DFT results

- CaMgV4O10 in Amm2, no. 38: r2SCAN+rVV10 maximum atom-resolved spin moment 0.784 μB